DFT results

formula, symmetry, theory, result
GaLiNa2As2, "Cmce, orthorhombic", r2SCAN, "square root of the a-axis mean-square displacement of Na at 298 K 0.161 Å; rms displacement u_rms of Na along [010] at T = 298 K 0.133 Å; u_rms,∥c(Na, 298 K) 0.143 Å; square root of the a-axis mean-square displacement of Li at 298 K 0.122 Å; rms displacement u_rms of Li along [010] at T = 298 K 0.134 Å; u_rms,∥c(Li, 298 K) 0.122 Å"
copper(II) hydrogen phosphate, "R-3, rhombohedral", r2SCAN, "u_rms,∥c(Cu, 298 K) 0.084 Å; rms vibrational amplitude of copper in a direction perpendicular to c at 298 K 0.089 Å; u_rms,∥c(H, 298 K) 0.179 Å; rms vibrational amplitude of hydrogen in a direction perpendicular to c at 298 K 0.160 Å; u_rms,∥c(P, 298 K) 0.079 Å; rms vibrational amplitude of phosphorus in a direction perpendicular to c at 298 K 0.078 Å"
stannite Cu2HgGeS4, I-42m, r2SCAN, "u_rms,∥c(S, 298 K) 0.100 Å; rms vibrational amplitude of sulfur in a direction perpendicular to c at 298 K 0.099 Å"
TmLaO3, "Pnma, orthorhombic", r2SCAN, "square root of the a-axis mean-square displacement of O at 298 K 0.092 Å; rms displacement u_rms of O along [010] at T = 298 K 0.102 Å; u_rms,∥c(O, 298 K) 0.091 Å"
neodymium(III) formate, "R3m, rhombohedral", r2SCAN, "u_rms,∥c(O, 298 K) 0.102 Å; rms vibrational amplitude of oxygen in a direction perpendicular to c at 298 K 0.122 Å"
alpha-pentatantalum trisilicide, -, r2SCAN, "u_rms,∥c(Ta, 298 K) 0.058 Å; rms vibrational amplitude of tantalum in a direction perpendicular to c at 298 K 0.052 Å; u_rms,∥c(Si, 298 K) 0.078 Å; rms vibrational amplitude of silicon in a direction perpendicular to c at 298 K 0.058 Å"
CoMoO3(SeO3)·H2O, "P-1, triclinic", r2SCAN+U, "square root of the a-axis mean-square displacement of O at 298 K 0.108 Å; rms displacement u_rms of O along [010] at T = 298 K 0.118 Å; u_rms,∥c(O, 298 K) 0.118 Å"
La4N2Se3, "C2/c, monoclinic", r2SCAN+rVV10, "square root of the a-axis mean-square displacement of La at 298 K 0.081 Å; rms displacement u_rms of La along [010] at T = 298 K 0.079 Å; u_rms,∥c(La, 298 K) 0.088 Å; square root of the a-axis mean-square displacement of N at 298 K 0.088 Å; rms displacement u_rms of N along [010] at T = 298 K 0.086 Å; u_rms,∥c(N, 298 K) 0.094 Å"
Mn2Ba2As2O, "C2/m, monoclinic", r2SCAN, "square root of the a-axis mean-square displacement of Ba at 298 K 0.090 Å; rms displacement u_rms of Ba along [010] at T = 298 K 0.104 Å; u_rms,∥c(Ba, 298 K) 0.101 Å; square root of the a-axis mean-square displacement of Mn at 298 K 0.084 Å; rms displacement u_rms of Mn along [010] at T = 298 K 0.092 Å; u_rms,∥c(Mn, 298 K) 0.094 Å"
U2O(PO4)2, Cmce, r2SCAN+U, "square root of the a-axis mean-square displacement of O at 298 K 0.134 Å; rms displacement u_rms of O along [010] at T = 298 K 0.118 Å; u_rms,∥c(O, 298 K) 0.109 Å"
AlNaK2P2, "Ibam, orthorhombic", r2SCAN+rVV10, "square root of the a-axis mean-square displacement of Al at 298 K 0.097 Å; rms displacement u_rms of Al along [010] at T = 298 K 0.101 Å; u_rms,∥c(Al, 298 K) 0.091 Å; square root of the a-axis mean-square displacement of P at 298 K 0.104 Å; rms displacement u_rms of P along [010] at T = 298 K 0.110 Å; u_rms,∥c(P, 298 K) 0.095 Å"
Fe2Mn3Si3, "P63/mcm, hexagonal", r2SCAN, "u_rms,∥c(Mn, 298 K) 0.078 Å; rms vibrational amplitude of manganese in a direction perpendicular to c at 298 K 0.070 Å; u_rms,∥c(Fe, 298 K) 0.055 Å; rms vibrational amplitude of iron in a direction perpendicular to c at 298 K 0.064 Å; u_rms,∥c(Si, 298 K) 0.073 Å; rms vibrational amplitude of silicon in a direction perpendicular to c at 298 K 0.064 Å"
orthorhombic TcSrO3, -, r2SCAN, "square root of the a-axis mean-square displacement of Sr at 298 K 0.085 Å; rms displacement u_rms of Sr along [010] at T = 298 K 0.082 Å; u_rms,∥c(Sr, 298 K) 0.081 Å; square root of the a-axis mean-square displacement of Tc at 298 K 0.050 Å; rms displacement u_rms of Tc along [010] at T = 298 K 0.051 Å; u_rms,∥c(Tc, 298 K) 0.051 Å"
orthorhombic strontium zirconium oxide, "Pnma, orthorhombic", r2SCAN, "square root of the a-axis mean-square displacement of O at 298 K 0.092 Å; rms displacement u_rms of O along [010] at T = 298 K 0.090 Å; u_rms,∥c(O, 298 K) 0.087 Å"
Fe2CaBa3O9, "P63/mmc, hexagonal", r2SCAN+U, "u_rms,∥c(Ba, 298 K) 0.098 Å; rms vibrational amplitude of barium in a direction perpendicular to c at 298 K 0.083 Å; u_rms,∥c(Ca, 298 K) 0.066 Å; rms vibrational amplitude of calcium in a direction perpendicular to c at 298 K 0.069 Å; u_rms,∥c(Fe, 298 K) 0.060 Å; rms vibrational amplitude of iron in a direction perpendicular to c at 298 K 0.061 Å"
Ni2Rb2TeO6, "C2/m, monoclinic", r2SCAN+U, "square root of the a-axis mean-square displacement of Te at 298 K 0.060 Å; rms displacement u_rms of Te along [010] at T = 298 K 0.055 Å; u_rms,∥c(Te, 298 K) 0.069 Å; square root of the a-axis mean-square displacement of O at 298 K 0.080 Å; rms displacement u_rms of O along [010] at T = 298 K 0.077 Å; u_rms,∥c(O, 298 K) 0.086 Å"
BiCr3B4O12, "R32, rhombohedral", r2SCAN+U, "u_rms,∥c(O, 298 K) 0.089 Å; rms vibrational amplitude of oxygen in a direction perpendicular to c at 298 K 0.074 Å"
CoNaCs2F6, "C2/m, monoclinic", r2SCAN+U, "square root of the a-axis mean-square displacement of Cs at 298 K 0.123 Å; rms displacement u_rms of Cs along [010] at T = 298 K 0.125 Å; u_rms,∥c(Cs, 298 K) 0.135 Å; square root of the a-axis mean-square displacement of Na at 298 K 0.117 Å; rms displacement u_rms of Na along [010] at T = 298 K 0.127 Å; u_rms,∥c(Na, 298 K) 0.112 Å"
MoLa2O6, "I41/acd, tetragonal", r2SCAN, "u_rms,∥c(La, 298 K) 0.072 Å; rms vibrational amplitude of lanthanum in a direction perpendicular to c at 298 K 0.069 Å; u_rms,∥c(Mo, 298 K) 0.060 Å; rms vibrational amplitude of molybdenum in a direction perpendicular to c at 298 K 0.099 Å; u_rms,∥c(O, 298 K) 0.099 Å; rms vibrational amplitude of oxygen in a direction perpendicular to c at 298 K 0.102 Å"
MnAgF4, "P21/c, monoclinic", r2SCAN+U, "square root of the a-axis mean-square displacement of F at 298 K 0.135 Å; rms displacement u_rms of F along [010] at T = 298 K 0.133 Å; u_rms,∥c(F, 298 K) 0.132 Å"
monoclinic AlNbO4, C2/m, r2SCAN, "square root of the a-axis mean-square displacement of Al at 298 K 0.062 Å; rms displacement u_rms of Al along [010] at T = 298 K 0.072 Å; u_rms,∥c(Al, 298 K) 0.065 Å; square root of the a-axis mean-square displacement of Nb at 298 K 0.058 Å; rms displacement u_rms of Nb along [010] at T = 298 K 0.054 Å; u_rms,∥c(Nb, 298 K) 0.058 Å"
Fe2Dy2Si2C, "C2/m, monoclinic", r2SCAN, "square root of the a-axis mean-square displacement of Si at 298 K 0.074 Å; rms displacement u_rms of Si along [010] at T = 298 K 0.064 Å; u_rms,∥c(Si, 298 K) 0.070 Å; square root of the a-axis mean-square displacement of C at 298 K 0.066 Å; rms displacement u_rms of C along [010] at T = 298 K 0.072 Å; u_rms,∥c(C, 298 K) 0.077 Å"
RhMgCuO4, "Imma, orthorhombic", r2SCAN, "square root of the a-axis mean-square displacement of Rh at 298 K 0.057 Å; rms displacement u_rms of Rh along [010] at T = 298 K 0.054 Å; u_rms,∥c(Rh, 298 K) 0.059 Å; square root of the a-axis mean-square displacement of O at 298 K 0.074 Å; rms displacement u_rms of O along [010] at T = 298 K 0.073 Å; u_rms,∥c(O, 298 K) 0.077 Å"
AgSe2, "Pnnm, orthorhombic", r2SCAN, "square root of the a-axis mean-square displacement of Ag at 298 K 0.133 Å; rms displacement u_rms of Ag along [010] at T = 298 K 0.131 Å; u_rms,∥c(Ag, 298 K) 0.137 Å; square root of the a-axis mean-square displacement of Se at 298 K 0.117 Å; rms displacement u_rms of Se along [010] at T = 298 K 0.118 Å; u_rms,∥c(Se, 298 K) 0.146 Å"